DFT results

| Formula | Space group | Case | Theory | Result |
|---|---|---|---|---|
| CoNiY | Imma | (103) facet | r²SCAN | E_vac − EF 3.32 eV |
| Dy₂GePd | P2₁/m | - | r²SCAN | bulk modulus 88 GPa |
| STi₃ | Cmcm | spin polarization neglected | r²SCAN | E_form -0.92 eV/atom |
| D019 AlTi₃ | - | (202̄1) facet | r²SCAN | E_vac − EF 4.10 eV |